Calculations on the saddle-point configuration for an inward O hop at the Si-terminated IrSi(011) surface (axes b < a < c, the most weakly bound atom of an adsorbed layer of 5.1 O atoms/nm² (4 per cell), with the others left on the surface, between its most stable site on the surface and that up to 2.15 Å deep) with rev-vdW-DF2 (remark: the layer reconstructs the surface, and other reconstructions may be lower; a whole plane shifted sideways, so it may depend on the slab's size; the saddle leads to a state with another adatom moved) yield an O height above the topmost atoms of the clean surface of -1.30 Å, a distance from the oxygen atom to its nearest silicon neighbor of 1.73 Å, a distance from the oxygen atom to its nearest iridium neighbor of 2.14 Å and a nearest-neighbor O–O distance between this atom and the rest of the layer of 2.78 Å.

Calculations on subsurface interstitial O under the N-terminated ε-TaN(10-11) surface (O in its lowest-energy position at 2.15–4.3 Å depth, 1.2 atoms nm⁻²) with rev-vdW-DF2 yield an O height above the topmost atoms of the clean surface of -3.88 Å, a distance from the oxygen atom to its nearest tantalum neighbor of 2.03 Å, a distance from the oxygen atom to its nearest nitrogen neighbor of 2.38 Å and an AIM atomic charge q_O of -1.18 e.

Calculations on interstitial oxygen just below the silicon-terminated (021) surface of ZrSi2 (c shortest, b longest, 1.6 O atoms per nm², ground-state site at depth from 2.58 to 5.16 Å) with rev-vdW-DF2 yield an O height above the topmost atoms of the clean surface of -4.06 Å, a distance from the oxygen atom to its nearest silicon neighbor of 1.65 Å, a distance from the oxygen atom to its nearest zirconium neighbor of 2.10 Å and an AIM atomic charge q_O of -1.51 e.